First-principles data

transition-state theory on rev-vdW-DF2//r2SCAN+rVV10 run on bare Cu(111) slab, (1-ethyl-1,4-cyclohexadiene)(ethylbenzene)ruthenium adsorbed on a full inhibitor layer of 3-hexyne (bound by hexyne → C6H9* + ½ H2; 2.7 per nm²), less one molecule per cell,, 1.48 nm² cell (remark: not checked against measurements; with estimated vibrations) finished: Arrhenius activation energy of molecular desorption (250 °C) = 0.80 eV, log10 of the rate constant of molecular desorption in s⁻¹ (150 °C) = 9.5, log10 of the rate constant of molecular desorption in s⁻¹ (250 °C) = 11.3, log10 of the rate constant of molecular desorption in s⁻¹ (350 °C) = 12.6
rev-vdW-DF2//r2SCAN+rVV10 run on amorphous MoO3, OH coverage 4.1 nm⁻² (native MoOx model), reaction O-H* + MoCl5 → O-MoCl4* + HCl at a full inhibitor layer of butylphosphonic acid (bound by BuPO3H2 + OH* → PC4H10O3* + H2O; 3.4 per nm²), less one molecule per cell,, 1.46 nm² cell (remark: not checked against measurements; includes a rearrangement of the surface; one patch of a glass that a learned potential made; the reference layer relaxed to a lower form) finished: reaction energy (from the separated reactants to the separated products) = -0.01 eV